First-principles data

## BaCdNiF6 (P-31c, trigonal)
HSE06 hybrid DFT results
highest Ni on-site moment magnitude within atom-centered spheres: 1.76 Bohr magnetons